With PBEsol, we obtain for NbP (I4$_{1}$md, tetragonal) (at 5 GPa) a lowest zone-center optical phonon frequency (negative if imaginary) of 187.5 1/cm.
With PBEsol, we obtain for ordered PbS$_{0.5}$Se$_{0.5}$ (R$\bar{3}$m, rhombohedral) a lowest zone-center optical phonon frequency (negative if imaginary) of 53.71 1/cm.
Calculations on InS (P63/mmc) with PBE+D3(BJ) yield a lowest zone-center optical phonon frequency (negative if imaginary) of 24.85 1/cm.
Calculations on L10-ordered FePt ((001) in-plane biaxial strain of +1%, no out-of-plane cell relaxation) with LDA yield a lowest zone-center optical phonon frequency (negative if imaginary) of 163.5 1/cm.
Calculations on PbTiO$_{3}$ (Amm2, orthorhombic) (in the unit cell of PbZrO$_{3}$) with MACE-MPA-0 (machine-learned potential) yield a lowest zone-center optical phonon frequency (negative if imaginary) of -123.5 1/cm.
Calculations on a two-dimensional (2D) nanosheet of ordered TlCl$_{0.5}$I$_{0.5}$ (ε$_{biax}$ = +6% in plane) with LDA yield a lowest zone-center optical phonon frequency (negative if imaginary) of -57.19 1/cm.
With PET-MAD-S 1.6+D3(BJ) (machine-learned potential), we obtain for ZnSiN$_{2}$ (R3m, rhombohedral) (biaxially strained by +0.8% in the (0001) plane) a lowest zone-center optical phonon frequency (negative if imaginary) of 183.0 1/cm.
With PET-OMat-S (machine-learned potential), we obtain for TiVO$_{4}$ (I$\bar{4}$m2, tetragonal) a lowest zone-center optical phonon frequency (negative if imaginary) of 89.99 1/cm.
With r2SCAN, we obtain for BeO (P4$_{2}$/mnm, tetragonal) (biaxially strained by -1% in the (001) plane) a lowest zone-center optical phonon frequency (negative if imaginary) of 182.6 1/cm and a mean electronic dielectric constant ε$_{∞}$ of 2.879. As measured, unstrained BeO (P63mc) has an electronic permittivity of 2.93 (infrared Lorentz oscillator parameter).
Calculations on potarite (PdHg) (P4/mmm) (+3% biaxial strain in the (001) plane) with PBE yield a lowest zone-center optical phonon frequency (negative if imaginary) of 118.8 1/cm.
With PBEsol, we obtain for a sheet of BiInS3 (on the lattice of BiInSe3) a lowest zone-center optical phonon frequency (negative if imaginary) of 38.07 1/cm.
Calculations on ordered Sn$_{0.5}$Si$_{0.5}$O$_{2}$ (Cmmm, orthorhombic) (biaxially strained by +2% in the (001) plane) with PBEsol yield a lowest zone-center optical phonon frequency (negative if imaginary) of 147.0 1/cm, a mean electronic dielectric constant ε$_{∞}$ of 4.173 and a polarization-averaged long-wavelength refractive index of 2.043.
With PET-OMat-S (machine-learned potential), we obtain for TiWPS (P$\bar{6}$m2, hexagonal) a lowest zone-center optical phonon frequency (negative if imaginary) of 59.77 1/cm.
With GFN1-xTB (tight binding), we obtain for Ga4AlAs5 (R3m) a lowest zone-center optical phonon frequency (negative if imaginary) of 35.65 1/cm.
With PET-OMAD-S+D3(BJ) (machine-learned potential), we obtain for O1-NiO2 (P-3m1) (+1.5% biaxial strain in the (0001) plane) a lowest zone-center optical phonon frequency (negative if imaginary) of 469.2 1/cm.
With MACE-MPA-0 (machine-learned potential), we obtain for Tl$_{2}$TeI$_{6}$ (Fm$\bar{3}$m, cubic) a lowest zone-center optical phonon frequency (negative if imaginary) of -36.35 1/cm.